DFT results

crystal & space group & system & functional & energy of defect formation with the Fermi level at the gap centre [eV] \\
\hline
monoclinic barium titanium fluoride (BaTi$_2$F$_{10}$) & C2/c & Ga on the Ti site, in the growth environment that most promotes this defect & r2SCAN with HSE06 band edges & 1.04 \\